First-principles data

HfMoCu in P4/nmm was studied in HSE06 hybrid DFT, where its electronic DOS in a window of about ±0.2 eV centered on the Fermi energy equals 0.349 states/eV per atom.